Calculated properties

Calculations on Pt<sub>3</sub>Sb<sub>2</sub> (space group #72) with r2SCAN meta-GGA yield a ΔH<sub>f</sub> of -0.38 eV per atom.
With r2SCAN meta-GGA, we obtain for YMg<sub>2</sub>Cu<sub>3</sub> (space group #194) a single-crystal elastic constant C11 of 121 GPa, a single-crystal elastic constant C12 of 48.5 GPa, a single-crystal elastic constant C13 of 47.9 GPa, a single-crystal elastic constant C33 of 120 GPa and a single-crystal elastic constant C44 of 31.6 GPa.
Calculations on BaPtCuIn<sub>5</sub> (space group #44) with r2SCAN meta-GGA yield a single-crystal elastic constant C11 of 98.4 GPa, a single-crystal elastic constant C12 of 48.2 GPa, a single-crystal elastic constant C13 of 32.7 GPa, a single-crystal elastic constant C22 of 120 GPa, a single-crystal elastic constant C23 of 45.0 GPa and a single-crystal elastic constant C33 of 95.2 GPa.
Calculations on MgTi (space group Pmmn) with r2SCAN meta-GGA yield a volume of 19.6 A^3/atom.
Calculations on Zr<sub>3</sub>O<sub>3</sub>N<sub>2</sub> (space group #63) with r2SCAN meta-GGA yield a Pugh's ductility index (B/G) of 2.47, a longitudinal acoustic velocity of 7.47 km/s, a transverse acoustic velocity of 3.83 km/s, an average speed of sound of 4.29 km/s, a Θ<sub>D</sub> of 526 K and a κ<sub>L</sub>,min of 1.4 W m-1 K-1.
Calculations on Co<sub>6</sub>O<sub>5</sub>F<sub>7</sub> (space group #1) with HSE06 hybrid DFT yield a theoretical lowest direct bandgap of 1.93 eV.
Calculations on La<sub>2</sub>Ni<sub>3</sub>RuAs<sub>4</sub> (space group #115) with r2SCAN meta-GGA yield a theoretical E<sub>gap</sub> of 0.00 eV.
Calculations on Ba<sub>2</sub>HfP<sub>2</sub>N<sub>6</sub> (space group #166) with HSE06 hybrid DFT yield a theoretical lowest direct bandgap of 2.34 eV, a theoretical electronic band gap E<sub>g</sub> with SOC included of 2.34 eV and a theoretical spin-orbit-corrected direct band-gap energy of 2.34 eV.